Computed values

HSE06 gives an atomically thin sheet of ordered InSe₀.₅S₀.₅ (P3m1, #156) (1L) a calculated band gap of 2.6 eV.
HSE06@PBE gives HfSn₃O₈ (C2/m, #12) a calculated band gap of 4.0 eV.